Computed values

Task: estimate the HSE06+BSE result for TlInCl$_3$ (R3) ((0001) in-plane biaxial strain of +1.5%, no out-of-plane cell relaxation).
Answer: binding energy of the lowest direct exciton 0.610 eV, energy of the lowest bright exciton 2.604 eV and refractive index at 589 nm with excitons 2.422

Q: What does PBEsol give for Mo$_3$C$_2$P (R32)?
A: The longitudinal speed of sound in a polycrystal is 8.223 km/s, the transverse speed of sound in a polycrystal is 4.766 km/s and the elastic Debye temperature is 696.1 K.

Q: What does Stillinger-Weber (force field) give for CdZn$_3$S$_2$Se$_2$ (P3m1) (remark: without LO-TO splitting)?
A: The highest zone-center phonon is 448 cm⁻¹.

Q: What does LDA give for Ca$_3$Sc$_2$O$_6$ (I4/mmm) (at p = 6 GPa)?
A: The calculated band gap is 2.89 eV.

Q: What does LDA give for Fe6SnGe (P4/mmm)?
A: The magnetic moment is 1.52 μB per atom.

Q: What does TM give for Cs3La3Te2S4 (P1) (remark: doubtful)?
A: The electron effective mass is 0.68 electron masses.

Q: What does r2SCAN+rVV10 give for MgSn3O4 (Pmm2)?
A: The lowest optical phonon at the zone centre (negative if imaginary) is 82.66 cm⁻¹.

Task: estimate the HSE06 result for low-temperature orthorhombic NaCN (Pmmn).
Answer: calculated smallest direct gap 7.086 eV

Q: What does r2SCAN give for ScInAl$_2$N$_4$ (P$\bar{4}$m2) ((100)-plane biaxial strain: +1.2%)?
A: The calculated band gap is 2.20 eV.

Task: estimate the HSE06 result for HgZn$_2$SeTe$_2$ (Imm2) (+1% strain applied along the [010] axis).
Answer: calculated smallest direct gap 1.031 eV, energy relative to the unstrained cell 0.532 meV/atom and uniaxial stress, positive in tension 0.585 GPa

Q: What does LDA give for Sc2ZnPd (Fm-3m)?
A: The volume is 17.0 Å³ per atom.

Q: What does EAM (force field) give for NiCo5 (P2/m) (remark: without LO-TO splitting)?
A: The highest zone-center phonon is 317 cm⁻¹.